revPBE predicts that TiTaO₄ (I-4m2, tetragonal) (under uniaxial strain of +1% in the [100] direction) has a total magnetic moment per atom of 0.13 μB per atom.
PBE gives FeNiSi2O6 (R-3) (+2% biaxial strain in the (0001) plane, other dimensions held) a total magnetic moment per atom of 0.60 μB per atom.
r2SCAN+rVV10 predicts that Nb2TiVO8 (C2/m) has a total magnetic moment per atom of 0.23 μB per atom.
PBE predicts that Y4MnCuTi2O12 (P-1) (-4.5% biaxial strain in the (001) plane, other dimensions held) has a total magnetic moment per atom of 0.20 μB per atom.
HSE06 predicts that Na2LiNi3O6 (P-1) has a total magnetic moment per atom of 0.25 μB per atom.
PBEsol gives DyNiSb (F-43m, cubic) a total magnetic moment per atom of 1.65 μB per atom.
MS2 gives PbFCl-type neodymium oxychloride a total magnetic moment per atom of 1.00 μB per atom.
r2SCAN predicts that EuLiO₂ (R-3m, rhombohedral) has a total magnetic moment per atom of 1.50 μB per atom.